First-principles data

Ba2Ag6AlGa3 (P-6m2); r²SCAN (remark: doubtful); density of states within about 0.4 eV of the Fermi energy 0.494 states/eV per atom
BaFe2PAs (Fmm2); TPSS; density of states within about 0.4 eV of the Fermi energy 0.701 states/eV per atom
Pd6AgAu3Sn2 (Cm); WC; density of states within about 0.4 eV of the Fermi energy 0.317 states/eV per atom
Zr3Ti3AgIn (R3); r²SCAN; density of states within about 0.4 eV of the Fermi energy 1.029 states/eV per atom; frequency of the highest optical mode at Γ in the computed cell 284.9 1/cm; alloy formation enthalpy from the Pm-3 parent compounds Zr6AgIn and Ti6AgIn 28.05 meV/atom
HfNbTa2Ge2 (Cmcm); r²SCAN+SOC; density of states within about 0.4 eV of the Fermi energy 0.402 states/eV per atom
Cu3S2 (R32); HSE06; density of states within about 0.4 eV of the Fermi energy 0.584 states/eV per atom
BaSrCa4La2Ni2 (I4/mmm); OFR2; density of states within about 0.4 eV of the Fermi energy 0.927 states/eV per atom; alloy formation enthalpy from the P4/mmm parent compounds SrCa2LaNi and BaCa2LaNi -0.097 meV/atom
ZrTa5Pd2Zn4 (I4/mmm); r²SCAN; density of states within about 0.4 eV of the Fermi energy 0.765 states/eV per atom; frequency of the highest optical mode at Γ in the computed cell 219.8 1/cm
Pt10GaSn (P-1); WC; density of states within about 0.4 eV of the Fermi energy 0.855 states/eV per atom
WMo2 (Fmmm); GGA-PBEsol; density of states within about 0.4 eV of the Fermi energy 0.593 states/eV per atom; frequency of the highest optical mode at Γ in the computed cell 267.9 1/cm
YSc2InP (P4/mmm); r²SCAN+D3(BJ)-ATM; density of states within about 0.4 eV of the Fermi energy 0.453 states/eV per atom
zinc-blende GaBi (F-43m); HSE06; density of states within about 0.4 eV of the Fermi energy 0.053 states/eV per atom
Sr3CaMg6Ga2 (R3m); SCAN; density of states within about 0.4 eV of the Fermi energy 0.636 states/eV per atom
Ti7TaC4 (R3m); LDA; density of states within about 0.4 eV of the Fermi energy 0.564 states/eV per atom
Sc3GaN (Pm-3m); rSCAN; density of states within about 0.4 eV of the Fermi energy 0.427 states/eV per atom
TaNbPt2Pd8 (C2/m), +4.5% [100] uniaxial strain, lateral dimensions fixed; GGA-PBEsol; density of states within about 0.4 eV of the Fermi energy 0.659 states/eV per atom; E_strained − E_unstrained 27.10 meV/atom; uniaxial stress (tension positive) 12.34 GPa
CGe12Si3 (P3m1); HSE06; density of states within about 0.4 eV of the Fermi energy 0.037 states/eV per atom
La2PBr2 (C2/m); r²SCAN+SOC; density of states within about 0.4 eV of the Fermi energy 0.317 states/eV per atom
Pd6CuAu2Zn3 (Cmmm), at a pressure of 20 GPa; BLYP; density of states within about 0.4 eV of the Fermi energy 0.251 states/eV per atom
HfTe (Pnma); HISS; density of states within about 0.4 eV of the Fermi energy 0.263 states/eV per atom
TaVPt6 (Cmmm); AM05; density of states within about 0.4 eV of the Fermi energy 0.716 states/eV per atom; spin polarization near EF 15.65 %; maximum atom-resolved spin moment 0.687 Bohr magnetons
CoS (F-43m); AM05; density of states within about 0.4 eV of the Fermi energy 1.018 states/eV per atom; frequency of the highest optical mode at Γ in the computed cell 413.9 1/cm
SrPt2Al9 (P6/mmm), in the SrCo2Al9 lattice; r²SCAN; density of states within about 0.4 eV of the Fermi energy 0.328 states/eV per atom
NiAs-type TiS; HSE06; density of states within about 0.4 eV of the Fermi energy 0.358 states/eV per atom